DFT results

We ran hybrid DFT (HSE06) on the (100) facet of Sr-Ga compound Sr3Ga4 (Immm, no. 71) (4.3 Å film) and found that its density of states N(E) averaged over approximately EF ± 0.2 eV is 0.381 states/eV per atom. We ran hybrid DFT (HSE06) on a neutral Ni vacancy (site 2 of 2) in MgNi2IrO6 (R3) (40-atom cell, from the pure elements) (remark: doubtful: it includes the strain energy of another functional's geometry) and found that its ΔEf is 6.0 eV. Experimentally, PBr5 (Pbcm) has a formation enthalpy of -269.9 kJ/mol (298.15 K). When PBr5 (Pbcm) is calculated with hybrid DFT (HSE06) (remark: doubtful: it includes the strain energy of another functional's geometry), the heat of formation is -0.4 eV atom⁻¹. When a vanadium-on-Ag substitution in chalcopyrite silver aluminum telluride (1 in 8) is calculated with r2SCAN+D3(BJ)-ATM, the total magnetic moment per cell is 4 Bohr magnetons and the highest spin magnetic moment among all atomic sites is 3.116 Bohr magnetons. When neutral antisite Ga on the S sublattice (Ga_S) (site 3 of 3) in ordered GaTe0.5S0.5 (Cm, no. 8) (36-atom cell, from the pure elements) is calculated with rMS-RPBEl (remark: doubtful: it includes the strain energy of another functional's geometry), the ΔEf is 2.9 eV. We ran DFT (PBEsol) on PrTeCl (P4/nmm) and found that its cell volume per atom is 26 Å^3/atom. When Ag2Zn4AlGaO8 (Amm2, no. 38) is calculated with hybrid DFT (HSE06), the cell volume per atom is 13 Å^3/atom. We ran MS-PBEl on the Mg-Au-Cu compound MgAu5Cu4 (P4/mmm, no. 123) and found that its density of states N(E) averaged over approximately EF ± 0.2 eV is 0.311 states/eV per atom. When SrLaAs2O8 (I-4) is calculated with DFT (PBEsol), the density of states N(E) averaged over approximately EF ± 0.4 eV is 0.763 states/eV per atom. When a Si-on-Ge substitution (Si_Ge) (next to 6 Fe and 3 Mn) in manganese iron germanide (MnFeGe) (P31m, no. 157) (1 in 9) is calculated with BEEF-vdW, the density of states N(E) averaged over approximately EF ± 0.4 eV is 0.751 states/eV per atom, the spin polarization near EF is -32.44 %, the total magnetic moment per cell is 42.92 Bohr magnetons and the highest spin magnetic moment among all atomic sites is 3.072 Bohr magnetons. When a (100) film of CaFe2SiP (about 8 Å thick, with Y for the outermost Ca) is calculated with DFT (PBEsol) (remark: doubtful: the cells may differ in a second way, such as a distortion that only some of them made, so their differences needn't come from the stated change), the density of states N(E) averaged over approximately EF ± 0.2 eV is 0.822 states/eV per atom, the spin polarization near EF is 4.27 % and the highest spin magnetic moment among all atomic sites is 1.251 Bohr magnetons. When a Ni-on-Cu substitution (Ni_Cu) in Cu-Ga compound CuGa5 (I4/mcm, no. 140) (1 in 4) is calculated with DFT (r2SCAN), the unit-cell edge length a is 6.344 Å, the lattice parameter c is 9.808 Å, the average distance from the dopant site to its 10 nearest neighbors is 2.568 Å and the ΔV/V (per-atom volumes) is -1.397 %. When magnesium beryllium cadmium telluride (Mg2BeCd3Te6) (P3m1, no. 156) is calculated with DFT (r2SCAN), the heat of formation is -0.7 eV atom⁻¹. When a N-on-O substitution (N_O) in Rb2IrO2F4 (C2/m, no. 12) (1 in 8) is calculated with SevenNet-l3i5 (machine-learned potential), the energy of substitution is 3.3 eV. When a Sb-on-Sn substitution (Sb_Sn) in Pd-Au-Sn compound PdAu6Sn (P-6m2, no. 187) (1 in 6) is calculated with DFT (r2SCAN), the energy of substitution is 0.5 eV. We ran OFR2 on a neutral In monovacancy (V_In) (site 3 of 5) in ordered In0.625Al0.375Sb (Pm, no. 6) (32-atom cell, from the pure elements) (remark: doubtful: it includes the strain energy of another functional's geometry) and found that its ΔEf is 2.6 eV. We ran SG4 on the calcium orthostannate(100) surface (Pbam, no. 55) (5.7 Å film) and found that its valence band maximum below the vacuum level is 5.0 eV. We ran DFT (r2SCAN) on Zr4Ir4Si3Ge (Pm, no. 6) and found that its heat of formation is -1.1 eV atom⁻¹. When TaNbO5 (Cm) is calculated with DFT (r2SCAN) (remark: doubtful: it relaxed to a cell whose proportions differ from the given one's by over 8%), the cell volume per atom is 17 Å^3/atom. We ran DFT (PBEsol) on Zr4AlC2Sb (P-6m2) and found that its heat of formation is -0.8 eV atom⁻¹. We ran r2SCAN+SOC on the (101) surface of PtPd2Al (I4/mcm) (4.4 Å film) and found that its density of states N(E) averaged over approximately EF ± 0.2 eV is 0.698 states/eV per atom. We ran DFT (PBEsol) on neutral antisite Nb on the Cr sublattice (Nb_Cr) in Nb-Cr compound Nb3Cr (Fm-3m, no. 225) (32-atom cell) and found that its density of states N(E) averaged over approximately EF ± 0.4 eV is 1.245 states/eV per atom. We ran hybrid DFT (HSE06) on Zn2Si2PSbAs2 (C2, no. 5) and found that its average electron effective mass is 0.22 m0. We ran DFT (r2SCAN) on a neutral Nb-on-Mo antisite (8-fold site) in Nb5Mo4Al (P4/mmm) (40-atom cell) and found that its average outward relaxation of the first-neighbor shell around the defect is 0.024 Å and its largest host-atom relaxation distance is 0.025 Å.